Calculated properties

r2SCAN+rVV10 predicts that bare Cu(110) following fluorine adsorption, 16.7 × 10¹⁴ cm⁻² F added (0.72 nm² surface cell) (remark: a rebuilt layer, which a real surface needn't reach; from a provisional projection) has a mean F–Cu pair ICOHP for added F located more than 0.6 Å below the topmost of its 3 bonded Cu of -1.25 eV and a bond order (ICOBI) averaged over the bonds from added F to its Cu neighbours (3 bonded, one or more over 0.6 Å higher than the F) of 0.13.